DFT results

Calculations on a Hf atom (bonded to 5 O at 2.01 to 2.22 Å and 1 Ti at 3.46 Å; 2.8 Å into the orthorhombic Hf0.5Zr0.5O2 from the electrode's outer plane that the polarization points away from) in a stack of orthorhombic Hf0.5Zr0.5O2 between TiN(111) electrodes with PBEsol ΔSCF on r2SCAN geometries (remark: atoms' shifts narrowly missed their lab check; one small model of the interface; the stack's own moments are left out; a final state screened by an electron from the metal, up to 1 eV under the poorly screened one; the oxide's binding energies are probably too high) yield a difference of the Hf 4f binding energy from that of gaseous HfF4 (the solid's counted from the Fermi level, and the gas's from the vacuum level) of -8.90 eV.